Computed values

crystal; space group; system; theory; remark; result
Cs5AuO2Te; P4/mmm; -; PBEsol; -; lowest optical phonon at the zone centre (negative if imaginary) 31.36 cm⁻¹
Ge₂N₂O; No. 36; uniaxial strain ε = +3% along [010]; r2SCAN; -; static dielectric constant 7.2
Y2Sb; P4/nmm; -; HISS; -; "elastic constant C33 165.2 GPa; elastic constant C44 38.93 GPa; Poisson's ratio (Hill average) 0.236; longitudinal speed of sound in a polycrystal 4.570 km/s; transverse speed of sound in a polycrystal 2.685 km/s; elastic Debye temperature 291.3 K"
RbRhSe₂; No. 160; -; PBEsol; -; bulk modulus 58 GPa
Cs₂IF; No. 123; -; PET-OMAD-S (machine-learned potential); doubtful: the cell and its end members may not have kept one structure; energy of mixing from CsF and CsI in the Fm-3m structure 224.9 meV/atom
ZnCd₂HgS₃Se; No. 6; -; r2SCAN; -; volume 24.8 Å³ per atom
Nb₃Ta₂Mo; No. 38; -; HSE06; -; volume 17.4 Å³ per atom
Hf₂CrMn₃; No. 166; uniaxial strain ε = +1.5% along [11̄00]; r2SCAN; "doubtful; without LO-TO splitting"; highest zone-center phonon frequency 337 cm⁻¹
ordered Sc₀.₇₅In₀.₂₅N; No. 139; uniaxial strain ε = +2% along [001]; PBEsol; -; volume 11.6 Å³ per atom
RbAgAsCl₆; No. 5; in the KAgAsCl₆ lattice; PBEsol; -; lowest optical phonon at the zone centre (negative if imaginary) 16.24 cm⁻¹
NaCuHgSnS4; I-4; -; r2SCAN; -; hole mass (harmonic mean over directions) 0.428 m_e
Li₂BaCaBi₂; No. 164; -; PBEsol; -; bulk modulus 33 GPa
CdSiN₂; No. 119; in the CdCN₂ lattice; HSE06; doubtful; computed smallest direct gap 1.107 eV
LaCo2Si; R-3m; -; rSCAN; -; "density of states within about 0.2 eV of the Fermi level 0.840 states/eV per atom; mean Fermi velocity 2.617 10⁵ m/s"
Na₂SnGeCl₆; No. 146; -; HISS; -; "elastic constant C13 3.06 GPa; elastic constant C33 8.16 GPa; elastic constant C44 4.10 GPa; Poisson's ratio (Hill average) 0.255; longitudinal speed of sound in a polycrystal 2.161 km/s; transverse speed of sound in a polycrystal 1.239 km/s"
BeCdSi2P4; I-4; -; HSE06; -; computed band gap 2.05 eV
Heusler Co₂MnTi; -; -; LDA; -; volume 11.4 Å³ per atom
Mn2PtGe; P4/mmm; -3.6% uniaxial strain along [100]; optB86b-vdW+SOC; -; net magnetic moment 1.51 μB per atom
TaNb₅Te₆; No. 189; -; PBEsol; -; formation energy -0.16 eV per atom
FePtNi₂; No. 123; -; PBEsol; -; "elastic constant C12 185.6 GPa; elastic constant C13 185.8 GPa; elastic constant C33 326.2 GPa; elastic constant C44 147.3 GPa; largest spin moment on one atom 3.032 μB; Poisson's ratio (Hill average) 0.297"
CaSrAgGa; No. 216; -; PBEsol; -; volume 26.1 Å³ per atom
SrPdAl₃; No. 107; -; LAK; doubtful: it includes the strain energy of another functional's geometry; formation energy -0.50 eV per atom
K₂ZnZrS₄; No. 10; -; WC; -; computed smallest direct gap 0.817 eV
SrAuCuGe₂; No. 119; under biaxial strain of +1.5% in the (001) plane; PET-OMat-S (machine-learned potential); -; volume 20.9 Å³ per atom